Within DFT-r2SCAN, LuCu6O8I [Fm-3m] is found to have a Re(ε) at 633 nm of 4.4 and an imaginary part of the dielectric function at 633 nm of 7.3.

Tl2SrTe2 [R-3m] was studied in r2SCAN shifted to the HSE06 gap + spin-orbit coupling, where its n∞ equals 3.09, its optical permittivity ε_opt equals 9.58, its refractive index at 589 nm equals 3.81, its long-wavelength refractive-index anisotropy equals 0.156, its birefringence (λ = 589 nm) equals 0.251 and its E_onset (direct absorption, α = 1/μm) equals 1.54 eV.

HfZr2Co [Pnma] was studied in DFT-r2SCAN, where its magnitude of the Zr quadrupole coupling constant equals 24.6 MHz, its highest-frequency Zr NQR line equals 7.21 MHz, its Co-site Vzz equals 7.99 ×10²¹ V/m², its (Vxx − Vyy)/Vzz at the Co site equals 0.22, its magnitude of the Co quadrupole coupling constant equals 81.2 MHz and its highest-frequency Co NQR line equals 17.3 MHz.

Sr2BiInO6 [P21/c] was studied in DFT-r2SCAN, where its mean Bader charge on strontium atoms equals 1.63 e, its mean Bader charge on bismuth atoms equals 2.58 e, its mean Bader charge on indium atoms equals 1.98 e and its mean Bader charge on oxygen atoms equals -1.30 e.

NiPt [I41/amd] was studied in DFT-r2SCAN, where its unscreened plasma energy of the conduction electrons equals 5.76 eV, its smallest principal Drude plasma energy ħω_p equals 5.68 eV, its localised surface plasmon Q factor (−ε1/ε2) for 633 nm light equals 0.72, its opaque-surface solar absorptance α_sol equals 27 %, its VLT (10 nm film) equals 19 % and its energy width ΔE of the hyperbolic window equals 0.00 eV.

Ca2Cu4ZnSi3 [P-4m2] was studied in DFT-r2SCAN, where its magnitude of the Zn quadrupole coupling constant equals 3.90 MHz and its highest-frequency Zn NQR line equals 1.17 MHz.

La3Ni2Zn7 [R-3m] was studied in DFT-r2SCAN, where its ħω_p equals 3.27 eV, its vF,rms equals 4.05 ×10⁵ m/s, its interconnect figure of merit ρλ equals 19.6 ×10⁻¹⁶ Ω m², its lowest plasma frequency ωp equals 2.85 eV, its max. plasma freq. equals 3.47 eV and its product of resistivity and electron mean free path along the most favourable axis equals 17.5 ×10⁻¹⁶ Ω m².

Within r2SCAN+rVV10, CsAgBrF [P63mc] is found to have a calculated direct band gap of 2.37 eV.

Within DFT-r2SCAN, Rb2Zn5As4 [Cmcm] is found to have an average volume of rubidium atoms by Bader partitioning of 24.9 Å^3, an average volume of zinc atoms by Bader partitioning of 15.5 Å^3 and an average volume of arsenic atoms by Bader partitioning of 29.0 Å^3.

CuCoSiS4 [Imma] was studied in DFT-r2SCAN, where its magnitude of the Co quadrupole coupling constant equals 12.0 MHz, its highest-frequency Co NQR line equals 2.45 MHz, its Si-site Vzz equals -1.64 ×10²¹ V/m² and its (Vxx − Vyy)/Vzz at the Si site equals 0.01.

Ca2MgPd3Sb4 [P-4m2] was studied in DFT-HSE06, where its calculated band gap Eg equals 0.00 eV.

TiPdZn [P-3m1] was studied in DFT-r2SCAN, where its 400–700 nm absorption cross section per volume of a sphere in water in the small-particle limit equals 20 μm²/μm³ and its 700–1350 nm absorption cross section per volume of a sphere in water in the small-particle limit equals 5.0 μm²/μm³.

Within DFT-r2SCAN, Mg2CoRuAs2 [Ibam] (remark: metallic, and in good metals electrons carry most of the heat) is found to have a B/G ratio of 2.04, a longitudinal speed of sound of 5.39 km/s, a S-wave velocity VS of 2.93 km/s, an average elastic wave velocity vm of 3.27 km/s, a TD of 385 K and a κph,min of 0.98 W m⁻¹ K⁻¹.

AgScSnTe3 [P21/m] was studied in r2SCAN+rVV10, where its hydrostatic pressure coefficient of the energy gap equals -63.5 meV/GPa, its calculated volume deformation potential of the band gap aV equals 2.91 eV, its calculated slope of the minimum direct gap vs. ln(V/V0) equals 2.38 eV and its modulus of hydrostatic compression equals 45.8 GPa.

K3TaTeSe3 [R3m] was studied in r2SCAN+rVV10, where its ΔHf equals -1.22 eV per atom.

Within r2SCAN+rVV10, HfI3 [P63/mcm] is found to have a Hf-5d N(EF) per eV per Hf atom of 0.96 and an I-5p N(EF) per eV per I atom of 0.094.

Within r2SCAN+rVV10, C11H12ClO4P [P-1] is found to have a minimum carbon–hydrogen bond distance d_min of 1.08 angstrom, a closest C–C contact distance of 1.33 angstrom, a minimum carbon–oxygen bond distance d_min of 1.36 angstrom, a minimum phosphorus–oxygen bond distance d_min of 1.47 angstrom and a minimum carbon–chlorine bond distance d_min of 1.74 angstrom.

Within r2SCAN+U, KMnSn3O8 [Cm] is found to have a ΔHf of -1.96 eV per atom.

MgNi6In8 [R-3] was studied in DFT-r2SCAN, where its reflectance at 450 nm equals 49 %, its reflectance at 550 nm equals 50 %, its reflectance at 633 nm equals 49 % and its reflectance at 650 nm equals 49 %.

Within DFT-r2SCAN, MgZr4InC2 [P-6m2] is found to have a ΔHf of -0.68 eV per atom.

CsV2Br8 [P-1] was studied in r2SCAN+U+rVV10, where its V-3d N(EF) per eV per V atom equals 1.23 and its Br-4p N(EF) per eV per Br atom equals 0.24.

Within DFT-r2SCAN, BaHf2F11 [Ibam] is found to have a DOS at the Fermi level of 0.83 per eV per atom.

Mn24Fe5 [Fmm2] was studied in DFT-r2SCAN, where its closest Mn–Mn contact distance equals 2.33 angstrom, its minimum manganese–iron bond distance d_min equals 2.59 angstrom and its closest Fe–Fe contact distance equals 2.67 angstrom.

Ca2Pt3CuSn4 [P-4m2] was studied in DFT-r2SCAN, where its ρλ along the worst axis equals 34.8 ×10⁻¹⁶ Ω m².